First-principles data

According to r2SCAN meta-GGA, La₃Cu₂ [P4/mbm, tetragonal] has an enthalpy of formation of -0.07 eV per atom.